DFT results

Q: What does r²SCAN+rVV10 give for a neutral Ga interstitial (Ga_i) in Y2Pt3PdGa2 (space group P3m1) (32-atom cell)?
A: The N(E) within ~0.4 eV of EF is 0.433 states/eV per atom.

Q: What does HSE06 give for the (11-20) surface of ZrNbCAs (space group P-3m1) (5.0 Å film)?
A: The work function is 3.93 eV.

Task: estimate the HSE06 result for the (1 1 0) facet of MgY2Ag (space group P4/mmm) (13.0 Å film).
Answer: work function 3.51 eV

Task: estimate the PBEsol result for Ti4RuCoCu2 (space group P4mm).
Answer: N(E) within ~0.4 eV of EF 0.888 states/eV per atom, degree of spin polarisation around EF -7.09 % and largest atomic spin magnetic moment 0.992 μB

Task: estimate the HSE03 result for Ca3Ni4Si4N3 (space group I4/mmm).
Answer: N(E) within ~0.4 eV of EF 0.198 states/eV per atom

Measurements on Ag (Fm-3m) find a mean surface energy of 1.14 J/m² (crystal-vapour).
Q: What does SCAN+rVV10 give for the (11-20) surface of 4H-Ag (space group P63/mmc) (5.7 Å film) (remark: doubtful: it includes the strain energy of another functional's geometry)?
A: The surface energy σ is 1.32 J/m².

Q: What does r²SCAN+rVV10 give for Sb substituting for Se (site 2 of 2) in Cd2Hg3S3Se2 (space group Imm2) (1 in 6)?
A: The total spin moment per cell is 0.909 μB and the largest atomic spin magnetic moment is 0.220 μB.

Task: estimate the PBEsol result for the (0 1 0) facet of Sr2SbSnP (space group P21/m) (17.6 Å film).
Answer: CBM depth below vacuum 3.52 eV

Q: What does HISS+SOC give for the (10-10) facet of Y3PtAl3Ge2 (space group P-62m) (6.0 Å film)?
A: The N(E) within ~0.2 eV of EF is 0.250 states/eV per atom.

Q: What does OFR2 give for a Hg-on-Ag substitution (Hg_Ag) (site 2 of 3) in Ni2AgIn (space group P-6m2) (1 in 9) (remark: doubtful: it includes the strain energy of another functional's geometry)?
A: The substitution energy E_sub is -0.45 eV.

Task: estimate the r2SCAN result for the (0 1 0) facet of Ba3Ag2Sn2 (space group C2/m) (4.9 Å film).
Answer: N(E) within ~0.2 eV of EF 0.781 states/eV per atom

Task: estimate the PBEsol result for Nb5S4 (space group I4/m) (remark: without LO-TO splitting).
Answer: highest phonon wavenumber at q = 0 (without LO–TO splitting) 369 1/cm

When Fe3Al (Fm-3m) is measured, the ordered moment is 2.14 μB (for Fe, Fe I site).
Task: estimate the LDA result for L12 triiron aluminide (space group Pm-3m).
Answer: N(E) within ~0.4 eV of EF 0.889 states/eV per atom, degree of spin polarisation around EF -23.94 % and largest atomic spin magnetic moment 2.236 μB

Task: estimate the LDA result for the (0 0 1) facet of NaRhF6 (space group Fm-3m) (12.5 Å film).
Answer: calculated energy band gap 0.00 eV

Task: estimate the LDA result for Ta2ReS5Se (space group Cm).
Answer: N(E) within ~0.2 eV of EF 0.384 states/eV per atom

Q: What does WC give for a P-on-Se substitution (P_Se) (site 4 of 4) in a sheet of Zr3TaSe8 (12.5% P)?
A: The work function is 5.59 eV.

Q: What does LDA give for a Se-on-O substitution (Se_O) in wurtzite zinc(II) oxide (1 in 24) (remark: doubtful: it includes the strain energy of another functional's geometry)?
A: The substitution energy E_sub is 3.26 eV.

Q: What does r²SCAN+rVV10 give for the (0 0 1) facet of Co5Se8 (space group F-43m) (9.7 Å film)?
A: The N(E) within ~0.2 eV of EF is 0.537 states/eV per atom.

Task: estimate the r2SCAN result for Sc2CuC2 (space group C2/m).
Answer: atomic volume 13.8 Å³ per atom

Q: What does HSE06 give for Sr3Pt4Ge2 (space group C2/m)?
A: The calculated energy band gap is 0.00 eV.

Q: What does r2SCAN give for a neutral Ga vacancy in MgHfRhGa (space group F-43m) (32-atom cell)?
A: The N(E) within ~0.4 eV of EF is 0.470 states/eV per atom.

Task: estimate the SOGGA11 result for NdBi2O4I (space group P4/mmm) (remark: doubtful: so small a gap may close between the k-points).
Answer: calculated energy band gap 0.06 eV

Q: What does PBEsol give for the (0 1 0) facet of Ti6Ir5 (space group Cmmm) (12.7 Å film)?
A: The surface energy σ is 2.16 J/m².

Task: estimate the r2SCAN result for Rh3Sn (space group Pm-3m).
Answer: lattice constant a 3.923 angstrom, density ρ 11.75 g/cm^3, mean NN distance 2.774 angstrom and minimum atomic pair distance r_min 2.774 angstrom

Task: estimate the PBEsol result for the (10-10) surface of WCo (space group P63/mmc) (4.1 Å film).
Answer: surface energy σ 3.51 J/m²

Q: What does MACE-MPA-0 (machine-learned potential) give for a neutral Pd vacancy defect (Vac_Pd) (site 3 of 7) in Pd14CuBi (space group Amm2) (32-atom cell, from the pure elements)?
A: The formation energy E_f is 1.08 eV.

Q: What does PBEsol give for VMoSi (space group P-62m)?
A: The compression modulus is 232 GPa.

Task: estimate the HISS result for the (1 1 0) facet of RbHgF2Br (space group P21/m) (3.9 Å film).
Answer: valence band maximum below the vacuum level 8.37 eV

Task: estimate the PBEsol result for HfCrCo (space group Amm2).
Answer: N(E) within ~0.4 eV of EF 1.121 states/eV per atom

Q: What does LDA give for the (010) surface of VMo3 (space group Immm) (4.4 Å film)?
A: The N(E) within ~0.2 eV of EF is 1.338 states/eV per atom.

Q: What does HSE06 give for Ti4Cu3Ag3 (space group Amm2) (remark: not the ground state; doubtful: the cell and its end members may not have kept one structure)?
A: The mixing energy relative to Ti2Cu3 and Ti2Ag3 in the I4/mmm structure is 51.72 meV/atom.

Task: estimate the HISS result for the (11-20) facet of TiCuAl2 (space group R-3m) (7.1 Å film).
Answer: N(E) within ~0.2 eV of EF 0.463 states/eV per atom